DFT results

Y-Ti-Al compound YTi2Al4 (space group I4/mmm), neutral Ti vacancy (VTi), 28-atom supercell, referenced to the pure elements; r2SCAN+rVV10; formation enthalpy: 2.64 eV